First-principles data

According to HSE06, a complex of a strontium substitutional on hafnium and a niobium substitutional on hafnium in monoclinic hafnium oxide (charge -2, spin 1/2, about C1 symmetry, nucleus: Hf with 7 O at 2.05 to 2.24 Å, 3.39 Å from the atom with the most spin) (remark: hardly checked against measurements for such a metal; the isotropic part lacks core polarization) has an A_iso(¹⁷⁷Hf) of 15.4 MHz and a ¹⁷⁷Hf dipolar HFC A_dip (A∥ = A_iso + 2A_dip) of 0.32 MHz.